With r2SCAN+rVV10, we obtain for NH$_3$ adsorbed on hydroxylated monoclinic HfO$_2$(001) with 7.6 × 10¹⁴ bridging OH per cm² (adsorbed as the whole molecule, 0.95 per square nanometre) a shortest bond from adsorbate N to surface Hf of 2.37 Å, a shortest H-bond distance r(H···O), adsorbate N-H donor of 2.23 Å and a largest adsorption-induced change in N-H bond length of 0.008 Å.